DFT results

crystal	space group	method	remark	magnetic moment [μ_B/atom]
GdY3Fe4O12	Pm	r2SCAN+U	the magnetic order is undecided	0.35
rhombohedral Y6IrO12	R-3	r²SCAN	-	0.00
orthorhombic La3PaO7	Cmcm	HSE	-	0.00
RbGdCdSe3	Cmcm	r2SCAN+rVV10	-	0.00
tetragonal ordered ZnSe0.5S0.5	P-4m2	HSE06+D3	-	0.00
MgRuSb	P4/nmm	r²SCAN	-	0.00
zinc-blende AlP	F-43m	HSE	-	0.00
monoclinic Ni3Cu7	C2/m	r2SCAN+rVV10	-	0.00
orthorhombic Sc2Mg	Cmcm	r²SCAN	the magnetic order is undecided	0.35
rhombohedral NaDySe2	R-3m	r2SCAN+rVV10	4f moments left out	0.00
TiGeSi	Fdd2	r²SCAN	-	0.00
orthorhombic ThSc3P4	Cmmm	r2SCAN+rVV10	-	0.00
monoclinic Sr5Ge2N6	C2/c	HSE	-	0.00
monoclinic BiO2	C2/c	HSE	-	0.00
monoclinic Mg8Cd7GeSe8S8	Cm	HSEsol	-	0.00
rhombohedral Tl3AsSe3	R3m	r2SCAN+rVV10	-	0.00